Computed values

r²SCAN predicts that Rh₈Pd₅Te₅ (space group #87) has a ΔH_f of -0.17 eV/atom.
PBE predicts that calcite-type iron(III) borate (space group #167) has a ΔH_f of -1.77 eV/atom.